First-principles data

## a free-standing (100) film of 6 cation layers cut from polar orthorhombic (Pca21) HfO2, polar axis c, with 1 NH3 taken up on each face per 25 Å² cell
r²SCAN+rVV10 results
remark: not checked against measurements; sensitive to the arrangement of H; the k-mesh can miss a band edge
IP (surface with the higher vacuum level): 5.96 eV
ionisation potential referenced to the lower of the two faces' vacuum levels: 4.73 eV
electron affinity of the surface with the higher vacuum level: 1.86 eV
χ (surface with lower E<sub>vac</sub>): 0.63 eV
calculated VBM–CBM gap (counting any surface states): 4.10 eV